First-principles data

The reaction Si-Si + H2O → Si-OH + H-Si of one molecule with one Si-Si bond in hydrogenated amorphous silicon, with 10% H (modelled as H12Si108) (at one 2.45 Å bond picked for a low transition state, with the attacked Si bonded to 1 H and 3 Si, and the leaving Si to 4 Si at angles of 109°, 119° and 122° to the bond, with the molecule beside it, before it reacts) was studied in r²SCAN+rVV10 (remark: a learned potential made the glass), where its partial charge of the attacked silicon from Bader analysis equals 0.44 e, its Bader charge of the leaving silicon equals 0.06 e, its Bader effective charge of the O atom originating from the molecule equals -1.25 e and its Bader charge on the transferred H atom equals 0.60 e.

Within r²SCAN+rVV10, the reaction Si-CH3 + H2O → Si-OH + CH4 of one molecule with one Si-CH3 bond in OSG network (SiCOH) of composition Si27C18O45H54 with 1.5 silicon atoms per CH3 group (transition-state geometry for breaking one typical 1.84 Å bond joining the target Si (neighbors: 3 O, 1 C) to the leaving C (neighbors: 3 H, 1 Si, angles to this bond 110°, 111° and 111°)) (remark: the glass is a bond-switching model) is found to have a partial charge of the attacked silicon from Bader analysis of 3.20 e, a Bader charge of the leaving carbon of -0.58 e, a Bader effective charge of the O atom originating from the molecule of -1.40 e and a Bader charge on the transferred H atom of 0.56 e.

The reaction Si-F + HBr → Si-Br + HF of one molecule with one Si-F bond in fluorosilicate glass (SiOF) with 7% F (modelled as Si36F8O68) (at one 1.59 Å bond picked for a low transition state, with the attacked Si bonded to 1 F and 3 O, and the leaving F to 1 Si, at the transition state) was studied in r²SCAN+rVV10 (remark: the glass is a bond-switching model), where its partial charge of the attacked silicon from Bader analysis equals 3.16 e, its Bader charge of the leaving fluorine equals -0.80 e, its Bader effective charge of the Br atom originating from the molecule equals -0.55 e and its Bader charge on the transferred H atom equals 0.63 e.

Within r²SCAN+rVV10, the reaction Si-O + NH3 → Si-NH2 + H-O of one molecule with one Si-O bond in Si2N2O glass (at the TS for a typical Si–O bond with length 1.64 Å and Si–O–Si angle 114°, attacked Si having 1 O and 3 N neighbors, leaving O having 2 Si) (remark: a learned potential made the glass; the attacked bond doesn't fully break) is found to have a partial charge of the attacked silicon from Bader analysis of 3.09 e, a Bader charge of the leaving oxygen of -1.53 e, a Bader effective charge of the N atom originating from the molecule of -1.56 e and a Bader charge on the transferred H atom of 0.66 e.

The reaction Si-H + NH3 → Si-NH2 + H2 of one molecule with one Si-H bond in a-SiN:H with 20 at.% H (Si44N62H26 model) (at one 1.48 Å bond picked for a low transition state, with the attacked Si bonded to H at 1.48, N at 1.72, N at 1.73 and N at 1.75 Å, and the leaving H to 1 Si, with the molecule beside it, before it reacts) was studied in r²SCAN+rVV10 (remark: the glass is a bond-switching model), where its partial charge of the attacked silicon from Bader analysis equals 3.01 e, its Bader charge of the leaving hydrogen equals -0.68 e, its Bader effective charge of the N atom originating from the molecule equals -1.40 e and its Bader charge on the transferred H atom equals 0.44 e.

Within r²SCAN+rVV10, the reaction Si-Si + H2O → Si-OH + H-Si of one molecule with one Si-Si bond in Si-rich a-SiN:H with 13 at.% H (Si52N56H16 model) (at one 2.58 Å bond picked as typical, with the attacked Si bonded to 3 N and 1 Si, and the leaving Si to 3 N and 1 Si at angles of 100°, 117° and 123° to the bond, with the molecule beside it, before it reacts) (remark: the glass is a bond-switching model) is found to have a partial charge of the attacked silicon from Bader analysis of 2.24 e, a Bader charge of the leaving silicon of 2.31 e, a Bader effective charge of the O atom originating from the molecule of -1.36 e and a Bader charge on the transferred H atom of 0.64 e.

Within r²SCAN+rVV10, the reaction Si-Si + HCl → Si-Cl + H-Si of one molecule with one Si-Si bond in a-SiC:H with 42 at.% H (modeled as Si40C44H60) (at one 2.39 Å bond picked as typical, with the attacked Si bonded to 1 H, 2 C and 1 Si, and the leaving Si to 2 C and 2 Si at angles of 95°, 115° and 130° to the bond, before the molecule comes) (remark: the glass is a bond-switching model) is found to have a partial charge of the attacked silicon from Bader analysis of 2.00 e and a Bader charge of the leaving silicon of 1.65 e.

The reaction Si-O + HF → Si-F + H-O of one molecule with one Si-O bond in MgSiO3 glass (at one 1.7 Å bond picked as typical, with the attacked Si bonded to 4 O, and the leaving O to 2 Si and 1 Mg at angles of 110° and 111° to the bond, at the transition state) was studied in r²SCAN+rVV10 (remark: a learned potential made the glass; other bonds change too), where its partial charge of the attacked silicon from Bader analysis equals 3.19 e, its Bader charge of the leaving oxygen equals -1.57 e, its Bader effective charge of the F atom originating from the molecule equals -0.84 e and its Bader charge on the transferred H atom equals 0.68 e.

Within r²SCAN+rVV10, the reaction Si-CH3 + NH3 → Si-NH2 + CH4 of one molecule with one Si-CH3 bond in amorphous SiCN:H dielectric whose H atomic fraction is 39% (represented by Si36N22C28H54) (transition-state geometry for breaking one typical 1.87 Å bond joining the target Si (neighbors: 2 N, 2 C) to the leaving C (neighbors: 3 H, 1 Si, angles to this bond 110°, 111° and 113°)) (remark: the glass is a bond-switching model) is found to have a partial charge of the attacked silicon from Bader analysis of 2.94 e, a Bader charge of the leaving carbon of -0.46 e, a Bader effective charge of the N atom originating from the molecule of -1.50 e and a Bader charge on the transferred H atom of 0.49 e.

Within r²SCAN+rVV10, the reaction Si-C + NH3 → Si-NH2 + H-C of one molecule with one Si-C bond in hybrid organosilica glass (SiCOH) with CH2 substituted for one in four bridging oxygens (simulation cell Si32C16O48H32) (pre-reaction complex at one representative 1.85 Å Si–C bond, attacked Si coordinated by 2 O and 2 C, leaving C by 2 H and 2 Si at 110°, 110° and 111° to that bond) (remark: the glass is a bond-switching model) is found to have a partial charge of the attacked silicon from Bader analysis of 3.03 e, a Bader charge of the leaving carbon of -1.45 e, a Bader effective charge of the N atom originating from the molecule of -1.19 e and a Bader charge on the transferred H atom of 0.39 e.

Within r²SCAN+rVV10, the reaction Si-CH3 + H2 → Si-H + CH4 of one molecule with one Si-CH3 bond in organosilicate glass (SiCOH) with one methyl group to three Si (modelled as Si30C10O55H30) (at one 1.83 Å bond picked as typical, with the attacked Si bonded to 3 O and 1 C, and the leaving C to 3 H and 1 Si at angles of 110°, 111° and 112° to the bond, in the product) (remark: the glass is a bond-switching model) is found to have a partial charge of the attacked silicon from Bader analysis of 3.13 e and a Bader effective charge of the attacking H atom from the molecule of -0.66 e.

The reaction Si-OH + NH3 → Si-NH2 + H2O of one molecule with one Si-OH bond in non-crystalline SiO2 with 1 mol of OH per 6 mol of Si (simulation cell Si36O75H6) (at one 1.61 Å bond picked as typical, with the attacked Si bonded to 4 O, and the leaving O to 1 H and 1 Si at an angle of 119° to the bond, before the molecule comes) was studied in r²SCAN+rVV10 (remark: the glass is a bond-switching model), where its partial charge of the attacked silicon from Bader analysis equals 3.26 e and its Bader charge of the leaving oxygen equals -1.46 e.

Within r²SCAN+rVV10, the reaction Si-N + H2O → Si-OH + H-N of one molecule with one Si-N bond in amorphous SiCN:H dielectric whose H atomic fraction is 21% (represented by Si46N32C26H28) (at one 1.79 Å bond picked as typical, with the attacked Si bonded to 3 N and 1 C, and the leaving N to 3 Si at angles of 116° and 120° to the bond, with the molecule beside it, before it reacts) (remark: the glass is a bond-switching model) is found to have a partial charge of the attacked silicon from Bader analysis of 3.02 e, a Bader charge of the leaving nitrogen of -2.29 e, a Bader effective charge of the O atom originating from the molecule of -1.27 e and a Bader charge on the transferred H atom of 0.63 e.

Within r²SCAN+rVV10, the reaction Si-O + H2 → Si-H + H-O of one molecule with one Si-O bond in BPSG with an atomic ratio B:P:Si = 3:2:14 (modeled as Si28B6P4O75) (in the transition-state structure for one 1.61 Å bond of the attacked SiO4 unit, selected for a low-energy TS, the leaving O bridging 2 Si at an angle of 149°) (remark: the glass is a bond-switching model; other bonds change too) is found to have a partial charge of the attacked silicon from Bader analysis of 3.20 e, a Bader charge of the leaving oxygen of -1.63 e, a Bader effective charge of the attacking H atom from the molecule of -0.68 e and a Bader charge on the transferred H atom of 0.69 e.

Within r²SCAN+rVV10, the reaction Si-Si + NH3 → Si-NH2 + H-Si of one molecule with one Si-Si bond in amorphous SiO_x (x = 1.5) in a supercell of composition Si44O66 (at one 2.42 Å bond picked for a low transition state, with the attacked Si bonded to 2 O and 2 Si, and the leaving Si to 2 O and 2 Si at angles of 102°, 111° and 117° to the bond, at the transition state) (remark: the glass is a bond-switching model) is found to have a partial charge of the attacked silicon from Bader analysis of 2.10 e, a Bader charge of the leaving silicon of 1.53 e, a Bader effective charge of the N atom originating from the molecule of -1.53 e and a Bader charge on the transferred H atom of 0.33 e.

The reaction Si-C + NH3 → Si-NH2 + H-C of one molecule with one Si-C bond in a-SiOCN containing 11 at.% H (Si40O40N18C10H14 cell) (pre-reaction complex at one representative 1.84 Å Si–C bond, attacked Si coordinated by 1 O and 3 C, leaving C by 2 H and 2 Si at 105°, 109° and 114° to that bond) was studied in r²SCAN+rVV10 (remark: the glass is a bond-switching model; other bonds change too), where its partial charge of the attacked silicon from Bader analysis equals 2.87 e, its Bader charge of the leaving carbon equals -1.47 e, its Bader effective charge of the N atom originating from the molecule equals -1.32 e and its Bader charge on the transferred H atom equals 0.46 e.

Within r²SCAN+rVV10, the reaction Si-O + H2O → Si-OH + H-O of one molecule with one Si-O bond in amorphous Al2SiO5 (at one 1.66 Å bond picked as typical, with the attacked Si bonded to 4 O, and the leaving O to 1 Si and 2 Al at angles of 106° and 116° to the bond, before the molecule comes) (remark: a learned potential made the glass) is found to have a partial charge of the attacked silicon from Bader analysis of 3.22 e and a Bader charge of the leaving oxygen of -1.66 e.

The reaction Si-N + HF → Si-F + H-N of one molecule with one Si-N bond in Si4O5N2 glass (at one 1.73 Å bond picked as typical, with the attacked Si bonded to 2 O and 2 N, and the leaving N to 3 Si at angles of 131° and 131° to the bond, before the molecule comes) was studied in r²SCAN+rVV10 (remark: a learned potential made the glass), where its partial charge of the attacked silicon from Bader analysis equals 3.19 e and its Bader charge of the leaving nitrogen equals -2.29 e.

Within r²SCAN+rVV10, the reaction Si-O + H2O → Si-OH + H-O of one molecule with one Si-O bond in amorphous SiO_x (x = 1.75) in a supercell of composition Si40O70 (prior to gas exposure, at one typical 1.63 Å bond between the Si to be attacked (bound to 4 O) and the leaving O (bound to 2 Si, bond angle 139°)) (remark: the glass is a bond-switching model) is found to have a partial charge of the attacked silicon from Bader analysis of 3.26 e and a Bader charge of the leaving oxygen of -1.64 e.

The reaction Si-C + H2 → Si-H + H-C of one molecule with one Si-C bond in amorphous SiBCN with 8% H (modelled as Si28B24N54C8H10) (at one 1.9 Å bond picked as typical, with the attacked Si bonded to 2 N and 2 C, and the leaving C to 2 B and 2 Si at angles of 95°, 115° and 130° to the bond, before the molecule comes) was studied in r²SCAN+rVV10 (remark: the glass is a bond-switching model), where its partial charge of the attacked silicon from Bader analysis equals 2.88 e and its Bader charge of the leaving carbon equals -2.61 e.

The reaction Si-CH3 + H2 → Si-H + CH4 of one molecule with one Si-CH3 bond in methyl-terminated OSG (SiCOH) with Me/Si = 1.0 (Si22C22O33H66 cell) (pre-reaction complex at one representative 1.84 Å Si–C bond, attacked Si coordinated by 3 O and 1 C, leaving C by 3 H and 1 Si at 110°, 111° and 113° to that bond) was studied in r²SCAN+rVV10 (remark: the glass is a bond-switching model), where its partial charge of the attacked silicon from Bader analysis equals 3.15 e, its Bader charge of the leaving carbon equals -0.75 e, its Bader effective charge of the attacking H atom from the molecule equals -0.03 e and its Bader charge on the transferred H atom equals 0.03 e.

Within r²SCAN+rVV10, the reaction Si-O + CH3OH → Si-OCH3 + H-O of one molecule with one Si-O bond in amorphous SiO2 (at one 1.63 Å bond picked as typical, with the attacked Si bonded to 4 O, and the leaving O to 2 Si at an angle of 126° to the bond, with the molecule beside it, before it reacts) (remark: a learned potential made the glass) is found to have a partial charge of the attacked silicon from Bader analysis of 3.27 e, a Bader charge of the leaving oxygen of -1.63 e, a Bader effective charge of the O atom originating from the molecule of -1.17 e and a Bader charge on the transferred H atom of 0.61 e.

Within r²SCAN+rVV10, the reaction Si-O + H2O → Si-OH + H-O of one molecule with one Si-O bond in borosilicate glass with four B to 15 Si (modelled as Si30B8O72) (at one 1.62 Å bond picked as typical, with the attacked Si bonded to 4 O, and the leaving O to 2 Si at an angle of 136° to the bond, before the molecule comes) (remark: the glass is a bond-switching model) is found to have a partial charge of the attacked silicon from Bader analysis of 3.27 e and a Bader charge of the leaving oxygen of -1.63 e.

Within r²SCAN+rVV10, the reaction Si-O + H2O → Si-OH + H-O of one molecule with one Si-O bond in HfSiO4 glass (at one 1.59 Å bond picked for a low transition state, with the attacked Si bonded to 4 O, and the leaving O to 1 Si and 1 Hf at an angle of 117° to the bond, in the product) (remark: a learned potential made the glass; other bonds change too; the attacked bond doesn't fully break) is found to have a partial charge of the attacked silicon from Bader analysis of 3.25 e, a Bader charge of the leaving oxygen of -1.43 e, a Bader effective charge of the O atom originating from the molecule of -1.38 e and a Bader charge on the transferred H atom of 0.70 e.